First-principles data

formula & system & method & remark & result \\
\hline
clean Ge(001)-2×1 & reaction AsH3(g) → AsH2* + H* (dissociative adsorption; AsH2 goes to the Si atom and H to the Ge atom) at the two atoms of one dimer (bare Ge and bare Si), 2.56 nm² cell & transition-state theory on r2SCAN+rVV10 & this method missed its lab check on barriers & log10 r (r in s⁻¹ per free site), from the gas phase at 1 Torr and 300 °C 4.6; log10 r (r in s⁻¹ per free site), from the gas phase at 1 Torr and 400 °C 4.3; log10 r (r in s⁻¹ per free site), from the gas phase at 1 Torr and 500 °C 4.0; log10 of the rate constant in s⁻¹ from the adsorbed state at 300 °C 7.5; log10 of the rate constant in s⁻¹ from the adsorbed state at 400 °C 8.3; log10 of the rate constant in s⁻¹ from the adsorbed state at 500 °C 8.8 \\
otherwise hydrogen-covered (0001) face of 4H-SiC with bilayer steps & reaction SiCl4(g) → SiCl3* + Cl* (dissociative adsorption; SiCl3 goes to the C atom and Cl to the Si atom) at an atom of a step's edge and the lower terrace's nearest (bare C and bare Si), surface cell area 2.62 nm² & transition-state theory on RPBE//r2SCAN+rVV10 & r2SCAN+rVV10 missed its lab check on barriers & log10 r (r in s⁻¹ per free site), from the gas phase at 1 Torr and 1100 °C -2.4; log10 r (r in s⁻¹ per free site), from the gas phase at 1 Torr and 1350 °C -1.7; log10 r (r in s⁻¹ per free site), from the gas phase at 1 Torr and 1600 °C -1.2 \\